formula & case & method & remark & result \\
\hline
amorphous multicomponent oxide with In, Ga and Zn cations in a mole ratio of 2:1:1 & In atom (bonded to 6 O; 3.92 Å from the defect) at an O vacancy holding one H (charge +1; as H on metal; the missing O was bonded to 3 In and 1 Ga; nearest metals In at 2.0 Å, Ga at 2.0 Å, In at 2.7 Å, In at 3.3 Å and Ga at 3.6 Å) & HSE06 on r2SCAN geometries & such values missed their lab check, which had only other elements; a learned potential made the glass & ¹¹⁵In NQCC (C_Q) 213 MHz \\
a-InGaZnO$_4$ & In atom (bonded to 5 O; 3.67 Å from the defect) at an O vacancy (charge +2; the missing O was bonded to 1 In, 1 Ga and 1 Zn; nearest metals Ga at 2.3 Å, In at 2.5 Å, Zn at 2.7 Å, Ga at 2.7 Å and Ga at 3.2 Å) & r2SCAN & such values missed their lab check, which had only other elements; a learned potential made the glass & ¹¹⁵In NQCC (C_Q) -119 MHz; EFG tensor asymmetry 0.67 \\
indium gallium oxide (amorphous, 3 In per 1 Ga) & In atom (bonded to 6 O at 2.10 to 2.30 Å), defect-free quenched configuration #4 & r2SCAN with semicore states & such values missed their lab check, which had only other elements; a learned potential made the glass; the sign means little, as η is near 1 & ¹¹⁵In NQCC (C_Q) 213 MHz \\
amorphous multicomponent oxide with In, Ga and Zn cations in a mole ratio of 3:1:1 & In atom (neighbours O at 2.06, 2.10, 2.13 and 2.17 Å; H at 1.85 Å; nearest metal Ga at 3.10 Å; 1.85 Å from the defect) at an O vacancy holding one H (charge +1; as H on metal; the missing O was bonded to 2 In and 1 Zn; nearest metals In at 1.9 Å, In at 2.2 Å, Zn at 3.0 Å, Ga at 3.2 Å and In at 3.7 Å) & LAK on r2SCAN geometries & such values missed their lab check, which had only other elements; a learned potential made the glass; includes a lasting rearrangement of the glass & ¹¹⁵In NQCC (C_Q) 128 MHz; EFG tensor asymmetry 0.84 \\
amorphous multicomponent oxide with In, Ga and Zn cations in a mole ratio of 5:1:3 & In atom (bonded to 5 O; 3.58 Å from the defect) at an O vacancy holding two H (charge 0; as two H on metals; the missing O was bonded to 3 In and 1 Zn; nearest metals In at 1.9 Å, In at 2.5 Å, In at 2.5 Å, Zn at 2.6 Å and In at 3.6 Å) & LAK on r2SCAN geometries & such values missed their lab check, which had only other elements; a learned potential made the glass & ¹¹⁵In NQCC (C_Q) -185 MHz \\
amorphous multicomponent oxide with In, Ga and Zn cations in a mole ratio of 2:2:1 & In atom (bonded to 5 O; 3.88 Å from the defect) at interstitial H (charge +1; as a hydroxyl; nearest metals In at 2.6 Å, In at 2.8 Å, In at 2.9 Å, In at 3.0 Å and Ga at 3.1 Å) & HSE06 on r2SCAN geometries & such values missed their lab check, which had only other elements; a learned potential made the glass & ¹¹⁵In NQCC (C_Q) -214 MHz \\
amorphous multicomponent oxide with In, Ga and Zn cations in a mole ratio of 1:1:2 & In atom (bonded to 5 O; to 6 O without the defect; 3.47 Å from the defect) at an O vacancy holding one H (charge +1; as H on metal; the missing O was bonded to 3 In and 1 Zn; nearest metals Zn at 1.9 Å, In at 2.2 Å, In at 2.3 Å, In at 2.7 Å and Zn at 3.6 Å) & LAK on r2SCAN geometries & such values missed their lab check, which had only other elements; a learned potential made the glass; includes a lasting rearrangement of the glass & ¹¹⁵In NQCC (C_Q) -324 MHz \\
amorphous In-Zn oxide (In:Zn = 1:2) & In atom (bonded to 5 O; to 6 O without the defect; 3.19 Å from the defect) at an O vacancy (charge 0; the missing O was bonded to 3 In and 1 Zn; nearest metals In at 1.2 Å, Zn at 2.1 Å, In at 2.3 Å, In at 3.1 Å and In at 3.2 Å) & r2SCAN & such values missed their lab check, which had only other elements; a learned potential made the glass; the structure isn't a minimum in HSE06 & ¹¹⁵In NQCC (C_Q) 249 MHz; EFG tensor asymmetry 0.76 \\
a-In$_2$O$_3$ & In atom (bonded to 6 O; 3.84 Å from the defect) at an O vacancy (charge 0; the missing O was bonded to 3 In; nearest metals In at 1.9 Å, In at 2.4 Å, In at 3.1 Å, In at 3.7 Å and In at 3.8 Å) & HSE06 on r2SCAN geometries & such values missed their lab check, which had only other elements; a learned potential made the glass; the structure isn't a minimum in HSE06; it may ionize in a larger cell; includes a lasting rearrangement of the glass & ¹¹⁵In NQCC (C_Q) 64 MHz \\
amorphous multicomponent oxide with In, Ga and Zn cations in a mole ratio of 4:2:3 & In atom (bonded to 5 O at 2.03 to 2.31 Å), defect-free quenched configuration #4 & r2SCAN with semicore states & such values missed their lab check, which had only other elements; a learned potential made the glass & ¹¹⁵In NQCC (C_Q) 247 MHz \\
amorphous multicomponent oxide with In, Ga and Zn cations in a mole ratio of 10:1:1 & In atom (bonded to 6 O; 3.79 Å from the defect) at an O vacancy holding one H (charge -1; as H on metal; the missing O was bonded to 3 In; nearest metals In at 2.1 Å, In at 2.2 Å, In at 2.3 Å, In at 2.6 Å and In at 3.6 Å) & HSE06 on r2SCAN geometries & such values missed their lab check, which had only other elements; a learned potential made the glass; it may ionize in a larger cell; metals trap two of the electrons, and in HSE06 such forms are almost never as stable as charge +1 & ¹¹⁵In NQCC (C_Q) -336 MHz \\
amorphous multicomponent oxide with In, Ga and Zn cations in a mole ratio of 2:3:1 & In atom (bonded to 5 O and 1 H; to 6 O without the defect; 1.89 Å from the defect) at an O vacancy holding one H (charge +1; as H on metal; the missing O was bonded to 2 In and 1 Ga; nearest metals Ga at 1.7 Å, In at 2.1 Å, In at 3.3 Å, In at 3.5 Å and Ga at 3.6 Å) & LAK on r2SCAN geometries & such values missed their lab check, which had only other elements; a learned potential made the glass & ¹¹⁵In NQCC (C_Q) -186 MHz \\